Computed values

We ran r²SCAN on Cd2LaSrGe2 [P-3m1] and found that its volume is 26.6 Å³ per atom.